Simulation summary

| crystal | symmetry | theory | remark | formation energy per atom [eV/atom] |
|---|---|---|---|---|
| TiV2Ge2 | P4/mbm | DFT (PBEsol) | - | -0.45 |
| Fe<sub>6</sub>Ge<sub>2</sub>P | No. 189 | DFT (PBEsol) | - | -0.29 |
| WCr<sub>5</sub> | No. 12 | optPBE-vdW | doubtful: it includes the strain energy of another functional's geometry | 0.06 |
| MgCdZn<sub>2</sub>Se<sub>2</sub>S<sub>2</sub> | No. 8 | SOGGA | doubtful: it includes the strain energy of another functional's geometry | -0.76 |
| Sr<sub>2</sub>Cu<sub>3</sub>Al<sub>6</sub> | No. 189 | r2SCAN+D3(BJ)-ATM | - | -0.23 |
| InGa3Al2P3Sb2As | P1 | PET-OMat-S (machine-learned potential) | - | -0.26 |
| MgCu<sub>2</sub>SiS<sub>4</sub> | No. 121 | MS1 | doubtful: it includes the strain energy of another functional's geometry | -0.72 |
| Sn<sub>2</sub>Ge<sub>3</sub>S<sub>2</sub>Se<sub>3</sub> | No. 8 | MACE-MPA-0 (machine-learned potential) | - | -0.29 |